Calculated properties

gaseous MoCl4(OiPr), name: tetrachloro(isopropoxo)molybdenum; ωB97X-D3(BJ); shortest central atom–ligand distance d(Mo–Cl): 2.250 Å; longest Mo(center)–Cl(ligand) distance: 2.314 Å; interatomic distance d(Mo-O): 1.754 Å; smallest chlorine–molybdenum–chlorine angle: 87 deg; largest Cl–Mo–Cl bond angle: 170 deg; θ$_{min}$(Cl–Mo–O): 92 deg
gaseous MoCl5(SMe2)⁺, singlet, cation of: pentachloro(dimethyl sulfide)molybdenum; ωB97X-D3(BJ) (remark: a ground state's spin is unsure); shortest central atom–ligand distance d(Mo–Cl): 2.180 Å; longest Mo(center)–Cl(ligand) distance: 2.249 Å; interatomic distance d(Mo-S): 2.628 Å; smallest chlorine–molybdenum–chlorine angle: 88 deg; largest Cl–Mo–Cl bond angle: 164 deg; θ$_{min}$(Cl–Mo–S): 81 deg
gaseous MoCl3(OEt), name: trichloro(ethoxo)molybdenum; ωB97X-D3(BJ); shortest central atom–ligand distance d(Mo–Cl): 2.242 Å; longest Mo(center)–Cl(ligand) distance: 2.253 Å; interatomic distance d(Mo-O): 1.830 Å; smallest chlorine–molybdenum–chlorine angle: 104 deg; largest Cl–Mo–Cl bond angle: 110 deg; θ$_{min}$(Cl–Mo–O): 107 deg
gaseous MoCl4(OEt)⁻, triplet, anion of: tetrachloro(ethoxo)molybdenum; ωB97X-D3(BJ); shortest central atom–ligand distance d(Mo–Cl): 2.293 Å; longest Mo(center)–Cl(ligand) distance: 2.416 Å; interatomic distance d(Mo-O): 1.847 Å; smallest chlorine–molybdenum–chlorine angle: 88 deg; largest Cl–Mo–Cl bond angle: 178 deg; θ$_{min}$(Cl–Mo–O): 91 deg
gaseous MoCl4(NMe2)⁻, triplet, anion of: tetrachloro(dimethylamido)molybdenum; ωB97X-D3(BJ); shortest central atom–ligand distance d(Mo–Cl): 2.346 Å; longest Mo(center)–Cl(ligand) distance: 2.400 Å; interatomic distance d(Mo-N): 1.867 Å; smallest chlorine–molybdenum–chlorine angle: 88 deg; largest Cl–Mo–Cl bond angle: 168 deg; θ$_{min}$(Cl–Mo–N): 96 deg